r²SCAN+rVV10 gives ZnGeSe3 (space group I-42d, No. 122) a shear modulus μ of 23 GPa and an elastic modulus of 60 GPa.
r²SCAN predicts that Sc2H2S (space group P-3m1, No. 164) has a shear modulus μ of 71 GPa and an elastic modulus of 173 GPa.
r²SCAN gives MnGaO3 (space group Pmma, No. 51) a shear modulus μ of 60 GPa and an elastic modulus of 153 GPa.
r²SCAN predicts that Nb4NiGe (space group I422, No. 97) has a shear modulus μ of 100 GPa and an elastic modulus of 256 GPa.
r²SCAN predicts that ScAlO3 (space group Pbca, No. 61) has a shear modulus μ of 74 GPa and an elastic modulus of 193 GPa. When ScAlO3 (perovskite, Pnma) is measured, the shear modulus is 140 GPa (isotropic aggregate value).
r²SCAN gives Ti5Si3C (space group P63/mcm) a shear modulus μ of 118 GPa and an elastic modulus of 285 GPa.
r²SCAN+U gives TiNb6V4O14 (space group C2/c, No. 15) a shear modulus μ of 126 GPa and an elastic modulus of 308 GPa.
r²SCAN+U predicts that CsW6Sb2O24(NO2) (space group R3, No. 146) has a shear modulus μ of 65 GPa and an elastic modulus of 164 GPa.
r²SCAN predicts that SiO2 (space group C2/m, No. 12) has a shear modulus μ of 50 GPa and an elastic modulus of 128 GPa. As measured, SiO2 (amorphous, fused quartz) has a Young's modulus of 70 GPa. As measured, SiO2 (amorphous, glass) has a shear modulus of 31 GPa.
r²SCAN+rVV10 predicts that PH2F3 (space group Imm2, No. 44) has a shear modulus μ of 6 GPa and an elastic modulus of 16 GPa.
r²SCAN gives Zn3BeSe4 (space group R3m, No. 160) a shear modulus μ of 33 GPa and an elastic modulus of 86 GPa.
r²SCAN gives Ca2ScTaO6 (space group P-1, No. 2) a shear modulus μ of 97 GPa and an elastic modulus of 243 GPa.
r²SCAN predicts that Gd2MnN2 (space group I4/mmm, No. 139) has a shear modulus μ of 95 GPa and an elastic modulus of 230 GPa.
r²SCAN gives Zr3O2 (space group R-3c) a shear modulus μ of 109 GPa and an elastic modulus of 274 GPa.
r²SCAN+rVV10 gives PtGe2S2 (space group R-3, No. 148) a shear modulus μ of 58 GPa and an elastic modulus of 141 GPa.
r²SCAN gives Na2ZnPbSn4 (space group P1, No. 1) a shear modulus μ of 19 GPa and an elastic modulus of 49 GPa.